{"compound": "Ta at the Σ9 (111)/(-1-15)[1-10] asymmetric tilt grain boundary in fcc Cu", "system": "substituting on the most open Cu site, one solute atom per 1.00 nm²", "method": "r2SCAN meta-GGA", "remark": "this method missed its lab check", "energy change on moving the solute from a substitutional site in bulk Cu to the segregation site [eV]": -0.47}
{"compound": "molybdenum segregated at the Cu(111)∥Ru(0001) coincidence interface", "system": "solute on the most compressed Cu position, 1 solute per 0.72 nm² of interface area, 13:12 surface unit-cell matching, 16.1° relative rotation, Ru strains -2.7% and -2.7%", "method": "r2SCAN meta-GGA", "remark": "not checked against measurements; an idealized interface, with no sites tried inside the Ru", "energy change on moving the solute from a substitutional site in bulk Cu to the segregation site [eV]": -0.17}
{"compound": "V at the Cu/TiN coincidence phase boundary with (111) planes facing each other and N-terminated TiN", "system": "areal solute density 1/0.66 nm⁻², commensurate 4:3 surface cells, θ = 30°, ε(TiN) = -2.4%, -2.4%", "method": "DFT (PBEsol)", "remark": "not checked against measurements; an idealized interface, with no sites tried inside the TiN; the two sides sheared, so it depends on the coverage", "min E_seg vs. substitutional solute in bulk Cu (E_seg < 0: segregation favored) [eV]": -2.48}